Simulation summary

HSE06, with a core hole gives TaIn$_{3}$O$_{6}$ [P312] (element: O) a largest O 1s core-level shift between sites in HSE06 of 0.00 eV. HSE06, with a core hole predicts that LaNb7O19 [P321] has a largest O 1s core-level shift between sites in HSE06 of 0.98 eV.